Computed values

Q: What does r2SCAN+rVV10//rev-vdW-DF2 give for the reaction MoCp(CO)2(NO)* → Mo(cyclo[CCHCHCHCH])(CO)2(NO)* + H* on Mo(321) precovered with 10.8 H per nm² (slab cell with a surface area of 1.67 nm²) (remark: the same calculation in rev-vdW-DF2 missed its lab check on clean surfaces' barriers)?
A: The Ea,app (from the gas-phase reactant) is -3.80 eV and the ΔΔE_TS (covered − clean, each vs. gas phase) is 1.95 eV.

Task: estimate the rev-vdW-DF2 result for the reaction Ir(cod)(Cp)* → Ir(cod)* + (Cp)* on Ir(111) precovered with 5.6 CO per nm² (1.61 nm² cell, cod: 1,5-cyclooctadiene) (remark: this method missed its lab check on clean surfaces' barriers; the path may rise further; any barrier to entering the layer is left out; only an estimate, as no saddle converged).
Answer: Ea,app (from the gas-phase reactant) -0.59 eV

Q: What does r2SCAN+rVV10//rev-vdW-DF2 give for the reaction Ru(PhEt)(chd)* → Ru(cyclo[CH2CHCHCHCHCH])(PhEt)* + H* on Ru(10-15) precovered with 5.9 NH per nm² (1.69 nm² cell, PhEt: ethylbenzene, chd: 1,3-cyclohexadiene) (remark: the same calculation in rev-vdW-DF2 missed its lab check on clean surfaces' barriers; the barrier may be far too high, as the path may not begin at the reactant's lowest pose; the layer rearranges into a higher form than its reference, and a lower one may exist; the search may have missed a lower arrangement of the layer; the barrier may be too low, as DFT didn't follow the whole path)?
A: The Ea,app (from the gas-phase reactant) is -2.80 eV.

Q: What does optB88-vdW//rev-vdW-DF2 give for the reaction Al(CH3)3* → Al(CH3)2* + CH3* on Rh(111) precovered with 6.0 Cl per nm² (1.01 nm² cell) (remark: the same calculation in rev-vdW-DF2 missed its lab check on clean surfaces' barriers; the layer rearranges into a higher form than its reference, and a lower one may exist; any barrier to entering the layer is left out)?
A: The Ea,app (from the gas-phase reactant) is -1.55 eV.